Within LAK on r²SCAN geometries, an In atom (neighbours O at 2.01, 2.03, 2.12 and 2.12 Å; nearest metal In at 3.02 Å; 2.21 Å from the defect) at an O vacancy (charge +1; the missing O was bonded to 2 In and 1 Ga; nearest metals In at 2.1 Å, In at 2.2 Å, Ga at 3.0 Å, In at 3.2 Å and Ga at 3.5 Å) in amorphous InGaZnO4 (remark: a learned potential made the glass; it may ionize in a larger cell; this form is never the stable one in HSE06) is found to have a l = 0 component of the spin population in the atom's PAW augmentation sphere of 0.013 electrons, an atomic p spin population (PAW sphere) of 0.008 electrons and a spin-up minus spin-down d occupation in the atom's PAW sphere of 0.006 electrons.